Computed values

| Formula | Symmetry | System | Method | Computed smallest direct gap [eV] |
|---|---|---|---|---|
| AsNS2F6 | C2/m | at 0.5 GPa | rVV10 | 2.299 |